an N vacancy with added 2 F near the interface of Si3N4 on the polar faces of Al0.25Ga0.75N, 1.4 Å into the Al0.25Ga0.75N from interface 1, the metal face, (0001), of Al0.25Ga0.75N against Si3N4 by r2SCAN meta-GGA (remark: one site in one model; shallow levels aren't counted) → stable charge state at the VBM of Al0.25Ga0.75N 1 e, stable defect charge state at E_F = E_C of Al0.25Ga0.75N -1 e
oxygen-vacancy–nitrogen complex near the interface of Al2O3-capped Al0.25Ga0.75N(0001), 0.8 Å inside the a-Al2O3 layer, measured from interface 1 with the Ga-face (0001) of Al0.25Ga0.75N by TASK (remark: one site in one model; shallow levels aren't counted) → stable charge state at the VBM of Al0.25Ga0.75N 1 e, stable defect charge state at E_F = E_C of Al0.25Ga0.75N -1 e